Calculated properties

We ran DFT (r2SCAN) on Ti3Al5 (Pmmm) and found that its density is 3.654 g/cm³, its mean distance to the nearest neighbour is 2.752 Å, its lattice constant a is 3.901 Å, its lattice constant b is 4.020 Å, its lattice constant c is 8.070 Å and its mean distance from the Ti site to its 12 nearest neighbours is 2.825 Å.
We ran DFT (PBE) on LiPt (Pm-3m) and found that its density is 13.08 g/cm³, its mean distance to the nearest neighbour is 2.554 Å, its lattice constant a is 2.949 Å and its mean distance from the Pt site to its 8 nearest neighbours is 2.554 Å.